Task: estimate the MACE-MPA-0 (machine-learned potential) result for Ni3PtN in Pm-3m.
Answer: shear modulus (Hill average) 75.58 GPa, Young's modulus (Hill average) 203.4 GPa, elastic constant C11 316.7 GPa, elastic constant C12 170.8 GPa, elastic constant C44 77.39 GPa and Poisson's ratio (Hill average) 0.345

Task: estimate the SevenNet-0 (machine-learned potential) result for Mg1 Mo1 N2 in #194 (under biaxial strain of -4.5% in the (10-10) plane).
Answer: energy relative to the unstrained cell 63.35 meV/atom and mean in-plane stress, positive in tension -23.83 GPa

Task: estimate the LDA result for K3AuO2 in Ibam.
Answer: volume 18.8 Å³ per atom

Task: estimate the PBEsol result for Cu2 Hg1 Se3 Sn1 Te1 in #8 (under biaxial strain of -1% in the (010) plane).
Answer: lowest optical phonon at the zone centre (negative if imaginary) 33.26 cm⁻¹